Computed values

When Sr$_{5}$CdO$_{6}$ (C2/m) is calculated with DFT-r2SCAN (remark: doubtful), the hole effective mass m$_{h}$* harmonically averaged over directions is 1.780 m_0. We ran OFR2 on Zr$_{2}$N (R$\bar{3}$m) and found that its electronic DOS in a window of about ±0.2 eV centered on the Fermi energy is 0.706 states/eV per atom and its ⟨v$_{F}$⟩ is 3.927 10⁵ m/s. When IrIn$_{2}$ (Fm$\bar{3}$m) is calculated with SevenNet-0 (machine-learned potential), the G$_{H}$ is 15.74 GPa, the isotropic Young's modulus in the Voigt–Reuss–Hill (VRH) scheme is 44.64 GPa, the elastic tensor component C$_{11}$ is 107.9 GPa, the elastic tensor component C$_{12}$ is 81.37 GPa, the elastic tensor component C$_{44}$ is 17.64 GPa and the Poisson's ratio ν$_{H}$ in the Hill approximation is 0.417. We ran BEEF-vdW on CaCu (Pm$\bar{3}$m) and found that its cell volume per atom is 23.5 Å3/atom.